formula, space group, system, functional, remark, result
(100) PbSr₄Se₅ surface, I4/m, slab thickness = 14.7 Å, HSE, -, calculated minimum direct band gap 2.491 eV
SnGe₇, Imm2, "V_Ge⁰ center (site 5 of 7), supercell of 32 atoms", GGA-PBEsol, -, average DOS within approximately ±0.4 eV of the Fermi level 0.224 states/eV per atom
CaRh2Ge2, I4/mmm, "Na substituting for Ca, 1 in 5", PET-OMAD-S (machine-learned potential), -, substitutional energy 1.6 eV
Sn₆AsTe₃S₂, C2/m, -, r²SCAN, -, V/N 28 Å³/atom
Zn₃PdSr₄, Pmm2, "Ga_Zn center (site 3 of 3), 1-in-12 replacement", r²SCAN, -, average DOS within approximately ±0.4 eV of the Fermi level 0.658 states/eV per atom
Ni₃PtCoFeV₂, Imm2, -, GGA-PBEsol, -, calculated energy band gap 0.0 eV
SiBi4Te7, P-3m1, "Pb substituting for Bi (site 1 of 2), 1 in 16", r²SCAN, doubtful: it includes the strain energy of another functional's geometry, substitutional energy 0.0 eV
Bi₂Sr₂O₅, P2₁/m, "Zr_Bi center (site 1 of 2), 1-in-8 replacement", r2SCAN+D3(BJ), doubtful: it includes the strain energy of another functional's geometry, substitutional energy -4.4 eV